Calculated properties

Q: What does r²SCAN give for dissolved Pd in MoSi2 (I4/mmm) (rich limits set by the pure elements or spontaneous vacancies, ignoring other compounds) (remark: this method missed its lab check; may not be converged with the cell's size; this route is in doubt)?
A: The equilibrium activation energy of diffusion by Mo vacancies, from its most stable site (Mo-rich) is 10.73 eV, the equilibrium activation energy of diffusion by Si vacancies, from its most stable site (Mo-rich) is 2.60 eV, the equilibrium activation energy of diffusion by Mo vacancies, from its most stable site (Si-rich) is 8.55 eV and the equilibrium activation energy of diffusion by Si vacancies, from its most stable site (Si-rich) is 4.65 eV.

Task: estimate the optB86b-vdW on r2SCAN geometries result for Mn in solid solution in Mo$_3$Si (trimolybdenum silicide) (#223) (rich limits set by the pure elements or spontaneous vacancies, ignoring other compounds) (remark: the same calculation in r2SCAN missed its lab check; this route is in doubt).
Answer: equilibrium activation energy of diffusion by Mo vacancies, from its most stable site (Mo-rich) 4.57 eV and equilibrium activation energy of diffusion by Mo vacancies, from its most stable site (Si-rich) 3.96 eV

Task: estimate the RPBE on r2SCAN geometries result for Li in solid solution in MoN (molybdenum mononitride) (#62) (rich limits set by the pure elements or spontaneous vacancies, ignoring other compounds) (remark: the same calculation in r2SCAN missed its lab check; the perfect host can distort, which makes this less sure; this route is in doubt).
Answer: equilibrium activation energy of diffusion by Mo vacancies, from its most stable site (Mo-rich) 2.98 eV and equilibrium activation energy of diffusion by Mo vacancies, from its most stable site (N-rich) 2.54 eV

Q: What does PBEsol on r2SCAN geometries give for Sc in solid solution in Mo$_3$Al (#223) (rich limits set by the pure elements or spontaneous vacancies, ignoring other compounds) (remark: the same calculation in r2SCAN missed its lab check; this route is in doubt)?
A: The equilibrium activation energy of diffusion by Mo vacancies, from its most stable site (Mo-rich) is 6.54 eV and the equilibrium activation energy of diffusion by Mo vacancies, from its most stable site (Al-rich) is 6.22 eV.

Task: estimate the PBEsol on r2SCAN geometries result for In in solid solution in MoP (molybdenum monophosphide) (#187) (rich limits set by the pure elements or spontaneous vacancies, ignoring other compounds) (remark: the same calculation in r2SCAN missed its lab check; this route is in doubt).
Answer: equilibrium activation energy of diffusion by Mo vacancies, from its most stable site (Mo-rich) 8.34 eV and equilibrium activation energy of diffusion by Mo vacancies, from its most stable site (P-rich) 4.62 eV

Task: estimate the r²SCAN result for La in solid solution in Mo$_2$C (molybdenum hemicarbide) (#60) (rich limits set by the pure elements or spontaneous vacancies, ignoring other compounds) (remark: this method missed its lab check).
Answer: equilibrium activation energy of diffusion by Mo vacancies, from its most stable site (Mo-rich) 4.31 eV and equilibrium activation energy of diffusion by Mo vacancies, from its most stable site (C-rich) 4.05 eV